Simulation summary

Task: estimate the transition-state theory with Eckart tunneling on CCSD(T)//ωB97X-D3(BJ) result for the gas-phase insertion SiH2I2 + SiCl2 → SiH2ISiCl2I (remark: the same calculation in ωB97M-V missed its lab check on rates; may be far slower at low pressure; its basis overbinds saddles with such heavy atoms, so the barrier is probably too low).
Answer: log10 of the rate constant in cm³ molecule⁻¹ s⁻¹ (100 °C, high-pressure limit) -20.2, log10 of the rate constant in cm³ molecule⁻¹ s⁻¹ (200 °C, high-pressure limit) -19.1, log10 of the rate constant in cm³ molecule⁻¹ s⁻¹ (300 °C, high-pressure limit) -18.4 and log10 of the rate constant in cm³ molecule⁻¹ s⁻¹ (400 °C, high-pressure limit) -17.9

Q: What does DD-PBE0 on HSE06 geometries give for interstitial Fe in 4H-SiC (P63mc) (4H polytype, charge +1, spin 3/2, about C3v symmetry)?
A: The net spin on all the C atoms is 0.32 electrons, the net spin on all the Fe atoms is 2.50 electrons and the net spin on all the Si atoms is 0.17 electrons.